Computed values

Within PBEsol, Y2Ni3Ir (R-3m) is found to have a volume of 15.4 Å³/atom.
Co2ZnSi (Fm-3m) was studied in r²SCAN, where its largest atomic moment equals 0.63 μB, its magnetisation equals 0.00 T, its size of the spin polarisation at Fermi level equals 0.00 % and its lead of parallel spins over the best other order equals -30 meV per magnetic atom.
S4N4 (I-42m) was studied in HSE06, where its calculated band gap equals 2.94 eV.
Within Meep, on r²SCAN+rVV10, Ag2HgSnSe4 (Pmn21) is found to have a wire-grid extinction ratio at 365 nm of 15.1 dB and a wire-grid transmittance at 365 nm of 72 %.
Pd3Pb2P (Cmc21) was studied in the Boltzmann equation for a metal (on r²SCAN's electron-phonon coupling, with PBEsol's spin-orbit correction), where its mean free path of electrons at 300 K in r2SCAN, with any correction for spin-orbit coupling equals 7.0 nm, its phonon-limited resistivity at 300 K in r2SCAN, with any correction for spin-orbit coupling equals 40.03 μΩ cm, its resistivity at 300 K of a square wire 8 nm wide in r2SCAN, with any correction for spin-orbit coupling equals 60.7 μΩ cm, its Drude lifetime of the electrons at 300 K in r2SCAN, with any correction for spin-orbit coupling equals 11.4 fs, its ratio of the highest to the lowest resistivity by direction in r2SCAN, with any correction for spin-orbit coupling equals 1.18 and its phonon-limited resistivity at 300 K along the best direction in r2SCAN, with any correction for spin-orbit coupling equals 36.86 μΩ cm.
KBaBi2O6 (I-42m) was studied in r²SCAN, where its net moment equals 0.00 μB/atom.
Within Boltzmann equation in r²SCAN+U, Ti2VO4 (C2/m) (temperature: 300, grain: 50) (remark: without scattering by spins) is found to have a mean lattice thermal conductivity at 300 K by the Boltzmann equation in r2SCAN+U of 18.99 W/(m K), a lattice thermal conductivity in its worst direction at 300 K by the Boltzmann equation in r2SCAN+U of 13.60 W/(m K), a ratio of the best direction's lattice thermal conductivity to the worst's at 300 K by the Boltzmann equation in r2SCAN+U of 1.66 and a mean lattice thermal conductivity in r2SCAN+U at 300 K in grains of 50 nm of 10.0 W/(m K).
Within r²SCAN, Nb3Au2 (I4/mmm) is found to have a bulk modulus of 187 GPa.